DFT results

With PBE0-D3(BJ)/SMD//B3LYP-D4 with no outer waters, we obtain for the aqueous half-reaction [RuO4(OH)]⁻ + H⁺ + e⁻ ⇌ [RuO4]⁻ + H2O (remark: the same calculation in ωB97M-V/SMD missed its lab check; the method's mean absolute error on like measurements is 0.38 V) a standard half-cell reduction potential versus SHE of 2.58 V.